Calculated properties

Task: estimate the r2SCAN+rVV10 result for C8H8Br2F2 (space group P2_1/c).
Answer: average Bader volume of C 8.1 Å^3, average Bader volume of H 6.3 Å^3, average Bader volume of Br 33.8 Å^3 and average Bader volume of F 15.1 Å^3

Q: What does r2SCAN+rVV10 give for Na2BiAuCl6 (space group P1)?
A: The average Bader volume of Na is 9.2 Å^3, the average Bader volume of Bi is 20.6 Å^3, the average Bader volume of Au is 29.1 Å^3 and the average Bader volume of Cl is 32.7 Å^3.

Q: What does r2SCAN give for PbAmF7 (space group P2_1)?
A: The average Bader volume of Pb is 13.3 Å^3, the average Bader volume of Am is 16.8 Å^3 and the average Bader volume of F is 16.0 Å^3.

Q: What does r2SCAN+U give for PbNiPuO6 (space group P-31c)?
A: The average Bader volume of Pb is 14.2 Å^3, the average Bader volume of Ni is 8.5 Å^3, the average Bader volume of Pu is 13.6 Å^3 and the average Bader volume of O is 12.8 Å^3.

Q: What does r2SCAN give for La2NiPt6Ge (space group C2/m)?
A: The average Bader volume of La is 20.9 Å^3, the average Bader volume of Ni is 12.6 Å^3, the average Bader volume of Pt is 21.9 Å^3 and the average Bader volume of Ge is 13.7 Å^3.

Q: What does r2SCAN+rVV10 give for YScTe3 (space group P21/m)?
A: The average Bader volume of Y is 16.4 Å^3, the average Bader volume of Sc is 11.9 Å^3 and the average Bader volume of Te is 44.7 Å^3.

Q: What does r2SCAN give for CsMgH3 (space group Pmmn)?
A: The average Bader volume of Cs is 36.8 Å^3, the average Bader volume of Mg is 6.0 Å^3 and the average Bader volume of H is 14.6 Å^3.

Q: What does r2SCAN+U give for Y2CuGe4O12 (space group P-1)?
A: The average Bader volume of Y is 12.6 Å^3, the average Bader volume of Cu is 10.6 Å^3, the average Bader volume of Ge is 7.8 Å^3 and the average Bader volume of O is 15.4 Å^3.

Task: estimate the r2SCAN result for AuTi4N2S (space group P-6m2).
Answer: average Bader volume of Au 24.1 Å^3, average Bader volume of Ti 9.0 Å^3, average Bader volume of N 11.8 Å^3 and average Bader volume of S 18.2 Å^3

Q: What does r2SCAN+rVV10 give for Cs2RbTaPo4 (space group I-42m)?
A: The average Bader volume of Cs is 41.7 Å^3, the average Bader volume of Rb is 32.4 Å^3, the average Bader volume of Ta is 21.0 Å^3 and the average Bader volume of Po is 60.3 Å^3.

Q: What does r2SCAN+rVV10 give for CsVS2 (space group C2/c)?
A: The average Bader volume of Cs is 37.9 Å^3, the average Bader volume of V is 11.1 Å^3 and the average Bader volume of S is 33.9 Å^3.

Q: What does r2SCAN+U give for CaNiGe2O6 (space group P2_1/c)?
A: The average Bader volume of Ca is 11.9 Å^3, the average Bader volume of Ni is 8.8 Å^3, the average Bader volume of Ge is 7.4 Å^3 and the average Bader volume of O is 13.5 Å^3.

Q: What does r2SCAN give for LaAuAsF (space group P4/nmm)?
A: The average Bader volume of La is 19.9 Å^3, the average Bader volume of Au is 20.3 Å^3, the average Bader volume of As is 23.0 Å^3 and the average Bader volume of F is 12.8 Å^3.

Q: What does r2SCAN give for Ti12PtIn3 (space group P4/mmm)?
A: The average Bader volume of Ti is 14.6 Å^3, the average Bader volume of Pt is 28.5 Å^3 and the average Bader volume of In is 28.3 Å^3.

Q: What does r2SCAN give for EuBeH4 (space group Pnma)?
A: The average Bader volume of Eu is 18.7 Å^3, the average Bader volume of Be is 2.1 Å^3 and the average Bader volume of H is 9.4 Å^3.

Q: What does r2SCAN+U give for Ca5V3O12 (space group Pnma)?
A: The average Bader volume of Ca is 12.2 Å^3, the average Bader volume of V is 7.7 Å^3 and the average Bader volume of O is 16.3 Å^3.